rutile (TiO2), Ni_{Ti}, charge -2, spin 1, about D2h symmetry, nucleus: Ti with 6 O at 1.87 to 2.01 Å, 2.9 Å from the atom with the most spin, mean of 2 alike
functional: r2SCAN on HSE06 geometries
Voronoi spin population of the atom: 0.001 electrons

C (Fd-3m), Co on C's site, charge -1, spin 1, about C3v symmetry, nucleus: C with 4 C at 1.54 to 1.56 Å, 2.94 Å from the atom with the most spin, mean of 3 alike
functional: r2SCAN on HSE06 geometries
Voronoi spin population of the atom: 0.013 electrons

zinc-blende GaP (F-43m), Te on P's site next to interstitial H, charge +1, spin 1/2, about Cs symmetry, nucleus: Ga with 3 P at 2.32 to 2.36 Å, 1 H at 2.61 Å and 1 Te at 2.66 Å, 3.69 Å from the atom with the most spin
functional: PBEsol on HSE06 geometries
remark: this charge is never the stable one
Voronoi spin population of the atom: 0.039 electrons

4H-SiC, P_{C}-F_{C} pair, 4H polytype, charge +1, spin 1/2, on the quasi-cubic site of C and the quasi-cubic site of C, about C1 symmetry, nucleus: Si with 2 C at 1.86 to 1.89 Å, 1 P at 2.24 Å and 1 Si at 2.48 Å, 3.19 Å from the atom with the most spin
functional: r2SCAN on HSE06 geometries
Voronoi spin population of the atom: 0.075 electrons

A-La2O3, V_{O}-N_{O} pair, charge 0, spin 1/2, on the O site with 6 La at a mean 2.73 Å and the O site with 4 La at a mean 2.39 Å, about Cs symmetry, nucleus: La with 6 O at 2.30 to 2.71 Å, 3.91 Å from the atom with the most spin, mean of 2 alike
functional: r2SCAN on HSE06 geometries
Voronoi spin population of the atom: 0.130 electrons

InP, V_{In}-Si_{In} pair, charge -1, spin 1/2, about C1 symmetry, nucleus: P with 4 In at 2.56 to 2.60 Å, 4.05 Å from the atom with the most spin
functional: DFT-HSE06
Voronoi spin population of the atom: 0.040 electrons
s-projected spin magnetization within the atom's PAW sphere: 0.002 electrons
site-projected net spin of p character (PAW sphere): 0.023 electrons

polar orthorhombic HfO2 (Pca21, no. 29), H_{i}-Al_{Hf} pair, charge +1, spin 1/2, about C1 symmetry, nucleus: Hf with 7 O at 2.04 to 2.23 Å, 2.04 Å from the atom with the most spin
functional: DFT-HSE06
remark: a lower, rearranged state exists; the electron may be partly the host's own
Voronoi spin population of the atom: -0.018 electrons
s-projected spin magnetization within the atom's PAW sphere: -0.001 electrons
site-projected net spin of p character (PAW sphere): -0.001 electrons
d-orbital spin population in the atom's PAW sphere: -0.017 electrons

monoclinic ZrO2 (P21/c), Ta on Zr's site, charge 0, spin 1/2, about C1 symmetry, nucleus: Ta with 7 O at 2.01 to 2.23 Å, part of the defect and with the most spin
functional: DD-PBE0 on HSE06 geometries
Voronoi spin population of the atom: 0.644 electrons

HfZrO4 (Pc, no. 7), Y_{Zr}-Y_{Zr} pair, polar orthorhombic phase, Hf and Zr in alternate (001) planes, charge -1, spin 1/2, about C1 symmetry, nucleus: Y with 8 O at 2.15 to 3.05 Å, part of the defect, 2.4 Å from the atom with the most spin
functional: r2SCAN on HSE06 geometries
remark: this charge is never the stable one
Voronoi spin population of the atom: -0.002 electrons

AlN, Zn_{Al}-Ti_{Al} pair, charge -1, spin 1/2, about Cs symmetry, nucleus: Al with 4 N at 1.85 to 1.90 Å, 3.19 Å from the atom with the most spin, mean of 2 alike
functional: DD-PBE0 on HSE06 geometries
Voronoi spin population of the atom: 0.005 electrons

Ge, F_{i}-V_{Ge} pair, at the measured lattice, charge 0, spin 1/2, about Cs symmetry, nucleus: F with 1 Ge at 1.81 Å, part of the defect, 2.8 Å from the atom with the most spin
functional: PBEsol on HSE06 geometries
remark: sensitive to the k-mesh
Voronoi spin population of the atom: 0.036 electrons

alpha-Al2O3, La_{Al}-Ga_{Al} pair, charge -1, spin 1/2, about C1 symmetry, nucleus: La with 10 O at 2.13 to 3.04 Å, part of the defect, 3.31 Å from the atom with the most spin
functional: DFT-HSE06
remark: this charge is never the stable one
Voronoi spin population of the atom: 0.002 electrons
f-projected spin magnetization within the atom's PAW sphere: 0.002 electrons

alpha-quartz SiO2, Mg_{Si}-Hf_{Si} pair, charge -1, spin 1/2, about C1 symmetry, nucleus: Si with 4 O at 1.61 to 1.65 Å, 4.15 Å from the atom with the most spin
functional: PBEsol on HSE06 geometries
remark: HSE06, which gave the structure, may spread the hole too far
Voronoi spin population of the atom: 0.000 electrons

GaN, Mo_{i}, charge +1, spin 1/2, about C3v symmetry, nucleus: Ga with 4 N at 1.92 to 2.00 Å and 1 Mo at 2.69 Å, 2.69 Å from the atom with the most spin, mean of 3 alike
functional: DFT-HSE06
Voronoi spin population of the atom: 0.005 electrons
site-projected net spin of p character (PAW sphere): -0.002 electrons
d-orbital spin population in the atom's PAW sphere: 0.002 electrons

bixbyite In2O3 (Ia-3, no. 206), N_{O}-Mo_{In} pair, charge +1, spin 1/2, on the In site with 6 O at a mean 2.19 Å, about C1 symmetry, nucleus: Mo with 1 N at 1.76 Å and 5 O at 1.99 to 2.21 Å, part of the defect and with the most spin
functional: PBEsol on HSE06 geometries
remark: not a gapped ground state in this method
Voronoi spin population of the atom: 0.606 electrons

zinc-blende SiGe (F-43m), interstitial vanadium (V, which isn't a vacancy), an ordered alloy, charge +2, spin 3/2, about Td symmetry, nucleus: Si with 4 Ge at 2.39 to 2.47 Å and 1 V at 2.51 Å, 2.51 Å from the atom with the most spin, mean of 4 alike
functional: PBEsol on HSE06 geometries
Voronoi spin population of the atom: 0.043 electrons

GaAs, Co_{Ga}, charge -1, spin 3/2, about Td symmetry, nucleus: Ga with 4 As at 2.45 to 2.46 Å, 8.01 Å from the atom with the most spin, mean of 12 alike
functional: DFT-HSE06
Voronoi spin population of the atom: 0.002 electrons
site-projected net spin of p character (PAW sphere): 0.001 electrons

rutile SnO2, C_{O}, charge +3, spin 1/2, about C1 symmetry, nucleus: Sn with 4 O at 1.96 to 2.12 Å and 1 C at 2.18 Å, 2.18 Å from the atom with the most spin
functional: DFT-HSE06
remark: this charge is never the stable one; a lower, rearranged state exists
Voronoi spin population of the atom: 0.068 electrons
s-projected spin magnetization within the atom's PAW sphere: 0.055 electrons
site-projected net spin of p character (PAW sphere): 0.037 electrons
d-orbital spin population in the atom's PAW sphere: 0.012 electrons
f-projected spin magnetization within the atom's PAW sphere: 0.003 electrons

cubic Y2O3 (Ia-3), Ca on Y's site next to Ge on Y's site, charge +1, spin 1/2, on the Y site with 6 O at a mean 2.28 Å and the Y site with 6 O at a mean 2.28 Å, about C1 symmetry, nucleus: Y with 6 O at 2.19 to 2.43 Å, 2.29 Å from the atom with the most spin
functional: DD-PBE0 on HSE06 geometries
Voronoi spin population of the atom: -0.007 electrons

β-Si3N4 (P63/m), Bi on Si's site, charge 0, spin 1/2, about Cs symmetry, nucleus: Si with 4 N at 1.69 to 1.76 Å, 1.69 Å from the atom with the most spin, mean of 2 alike
functional: PBEsol on HSE06 geometries
remark: this charge is never the stable one
Voronoi spin population of the atom: 0.004 electrons

tetragonal GeO2, V_{O}-Si_{Ge} pair, charge +1, spin 1/2, about C2v symmetry, nucleus: Si with 5 O at 1.67 to 1.76 Å, part of the defect, 3.76 Å from the atom with the most spin
functional: DFT-HSE06
remark: this charge is never the stable one
Voronoi spin population of the atom: 0.030 electrons
site-projected net spin of p character (PAW sphere): 0.001 electrons
d-orbital spin population in the atom's PAW sphere: 0.001 electrons

Si, Cr_{i}-In_{Si} pair, charge +1, spin 2, about Cs symmetry, nucleus: Si with 3 Si at 2.34 to 2.37 Å, 1 In at 2.58 Å and 1 Cr at 2.85 Å, 2.85 Å from the atom with the most spin
functional: DFT-HSE06
Voronoi spin population of the atom: 0.047 electrons
s-projected spin magnetization within the atom's PAW sphere: 0.002 electrons
site-projected net spin of p character (PAW sphere): 0.011 electrons
d-orbital spin population in the atom's PAW sphere: 0.002 electrons